1. trigonal Mg2S5TeZn4 in P3: HSE hole effective mass mh* harmonically averaged over directions 0.485 m0, Hill shear modulus 26.17 GPa, Hill Young's modulus EH 69.03 GPa, stiffness matrix element C11 102.4 GPa, stiffness matrix element C12 50.10 GPa, stiffness matrix element C13 39.83 GPa
2. rhombohedral C2InO6Rb in R-3: r2SCAN+D3(BJ) (remark: doubtful) hole effective mass mh* harmonically averaged over directions 3.634 m0
3. tetragonal BMg3N3 in P4/mmm: TASK (remark: doubtful) hole effective mass mh* harmonically averaged over directions 1.021 m0
4. rhombohedral BaF6V in R-3m: r2SCAN-L (remark: doubtful) hole effective mass mh* harmonically averaged over directions 8.960 m0
5. monoclinic InSSbSeTe in Pm: SCAN+rVV10 hole effective mass mh* harmonically averaged over directions 0.435 m0
6. orthorhombic Au2MnSe4Zr in Fmm2: optPBE-vdW hole effective mass mh* harmonically averaged over directions 0.759 m0, maximum site-projected spin moment 4.132 μ_B
7. monoclinic Li2S2ScSe2Y in P2/m: EV93 hole effective mass mh* harmonically averaged over directions 0.634 m0
8. BaSrAuO2I in C2/m: TASK hole effective mass mh* harmonically averaged over directions 4.892 m0
9. Bi4As2Se3 in P-3m1: optB86b-vdW hole effective mass mh* harmonically averaged over directions 0.241 m0
10. Pb2Sn2SeSTe2 in P2/m: GAM (remark: doubtful) hole effective mass mh* harmonically averaged over directions 0.095 m0
11. trigonal HgIO6Y in P312: r2SCAN+D3(BJ) hole effective mass mh* harmonically averaged over directions 2.353 m0
12. tetragonal SrTe3 in P4/mbm: TASK (remark: doubtful: the cell's symmetry or starting geometry may have kept it from a lower structure) hole effective mass mh* harmonically averaged over directions 0.498 m0
13. trigonal CsH6InRu in P312: mTASK (remark: doubtful) hole effective mass mh* harmonically averaged over directions 2.579 m0
14. trigonal Al2Mg2S3Te2 in P-3m1: LDA (VWN) hole effective mass mh* harmonically averaged over directions 0.347 m0
15. monoclinic F8HfSn2 in C2/m: rVV10 hole effective mass mh* harmonically averaged over directions 1.076 m0
16. MgZn3Se2Te2 in P3m1: GGA-PBEsol hole effective mass mh* harmonically averaged over directions 0.268 m0, Hill shear modulus 20.31 GPa, Hill Young's modulus EH 53.75 GPa, stiffness matrix element C11 78.44 GPa, stiffness matrix element C12 37.36 GPa
17. Cu3VS3Se in R3m: r²SCAN hole effective mass mh* harmonically averaged over directions 0.684 m0
18. tetragonal AgIn2LiSe4 in I-4: PBEsol+D3 hole effective mass mh* harmonically averaged over directions 0.355 m0
19. Li2Be2PAs in P-6m2: r²SCAN hole effective mass mh* harmonically averaged over directions 0.373 m0
20. orthorhombic Al2BaS2Se2 in Cccm: HSE12s hole effective mass mh* harmonically averaged over directions 0.715 m0, Hill shear modulus 18.79 GPa, Hill Young's modulus EH 47.19 GPa, Poisson's ratio (Hill) 0.256, longitudinal wave velocity of the polycrystalline aggregate 4.010 km s⁻¹, speed of sound (shear waves, polycrystal) 2.296 km s⁻¹
21. trigonal HfO6TiZr in P3m1: r2SCAN+D3(BJ) hole effective mass mh* harmonically averaged over directions 3.351 m0
22. trigonal As4CaMg5 in P-3m1: GGA-PBEsol hole effective mass mh* harmonically averaged over directions 0.201 m0, Hill shear modulus 30.88 GPa, Hill Young's modulus EH 78.06 GPa, stiffness matrix element C11 102.5 GPa, stiffness matrix element C12 44.12 GPa
23. CsKLi2ZrSe4 in P2: r²SCAN hole effective mass mh* harmonically averaged over directions 1.057 m0, Γ-point frequency of the computational cell's topmost phonon branch 406.1 cm⁻¹, enthalpy of mixing ΔH_mix from the C222 end members Cs2Li2ZrSe4 and K2Li2ZrSe4 3.908 meV atom⁻¹
24. tetragonal GaNbO4 in I-4m2: GGA-PBEsol hole effective mass mh* harmonically averaged over directions 1.234 m0, Hill shear modulus 47.94 GPa, Hill Young's modulus EH 132.1 GPa, stiffness matrix element C11 329.8 GPa, stiffness matrix element C12 137.2 GPa